(101) surface of α-cristobalite SiO2 with 4.9 Q³ silanols/nm², band of the antisymmetric C-H stretch of CH3 bonded to two Al (the lower in wavenumber of 2 such; one mode per cell) at the reacting site after the step O-SiMe3* + Al2Me6 → O-Al2Me5* + SiMe4 (earlier: SiMe3(NMe2) binds at O-H and loses NMe2 as HNMe2), 1.6 nm² cell
functional: GGA-PBEsol
remark: not checked against measurements; the product may have lower forms
infrared intensity (per cell, field normal to the surface): 0.0 km/mol